Crystal & Symmetry & Case & Functional & Remark & Result \\
\hline
CaNiAl(0 1 0) surface & Pbcm & 3.7 Å film & HSE06 & doubtful & vacuum work function 2.42 eV \\
TiNbMoCo(0 1 0) surface & Imm2 & 4.3 Å film & PET-OMat-S (machine-learned potential) & - & surface formation energy 1.83 J m⁻² \\
Cu2MoSe4 & P-42m & two-dimensional crystal, 2 layers & r²SCAN+rVV10 & - & ionisation energy 5.46 eV \\
Zr4NbPd3 & P4/mmm & (110) surface, 4.8 Å film & r²SCAN+D3(BJ) & - & calculated band gap Eg 0.00 eV \\
GaBN2(11-20) surface & P3m1 & 5.7 Å film & HSE06 & - & surface formation energy 0.11 J m⁻² \\
CdAs4 & P21/c & Pb substituting for As (4-fold site), 1 in 24 & rMS-RPBEl & - & density of electronic states g(E) within roughly 0.4 eV on either side of the Fermi level 0.130 states/eV per atom \\
TiTaRu6 & P4/mmm & neutral C interstitial (C(i)), 32-atom cell, from the pure elements & HSE06 & doubtful: it includes the strain energy of another functional's geometry & formation energy E_f -1.40 eV \\
Nb2Cu & - & film with its surfaces parallel to the (001) planes, about 9 Å thick, with Zr for the outermost Nb & PBEsol & - & calculated band gap Eg 0.00 eV \\
Pt7Ge & Fm-3m & neutral vacant Ge site (VGe), 32-atom cell, Pt-rich & rMS-RPBEl & - & formation energy E_f 0.23 eV \\
Hf2TaNbC4 & I4/mmm & neutral N interstitial (N(i)), 32-atom cell, from the pure elements & rVV10 & doubtful: it includes the strain energy of another functional's geometry & formation energy E_f 3.74 eV \\
MgZnSe2 & Pmn21 & - & PBEsol & doubtful & directional harmonic mean hole mass ⟨1/mh*⟩⁻¹ 0.367 m₀ \\
In2GaAlAs4 & P3m1 & neutral vacant In site (VIn) (site 2 of 2), 32-atom cell & LDA & - & calculated E_gap (HOMO-LUMO) 0.000 eV \\